DFT results

wurtzite AlN with Sc on 25% of the cation sites, with the dopants filling whole columns along c, stress-free, Al36Sc12N48 cell, lowest unconstrained path found for polarization reversal in 48 formula units; HSE06 on r2SCAN+rVV10 geometries; calculated E_gap (at the transition state): 3.97 eV
gas-phase reaction Ta(iPr)Cl4 → TaCl4 + iPr; a collision-limit estimate on ωB97M(2)//PBE0-D3(BJ) (remark: not checked against measurements); upper bound on log10(k∞/s⁻¹) at 200 °C: -3.4; upper bound on log10(k∞/s⁻¹) at 300 °C: 0.6; upper bound on log10(k∞/s⁻¹) at 400 °C: 3.3